compound; symmetry; case; functional; formation enthalpy [eV]
Ba1 H2 Te2 Ti1; Pmm2; neutral V_H defect (2-fold site), biaxially strained by +0.75% in the (100) plane (ordered-cell indices), supercell of 24 atoms, chemical potentials of the pure elements; PBE; -0.20
C3 Nb4; R3̄m; neutral V_Nb defect (3-fold site), 28-atom cell, Nb-rich growth conditions; PET-OMat-S (machine-learned potential); 3.40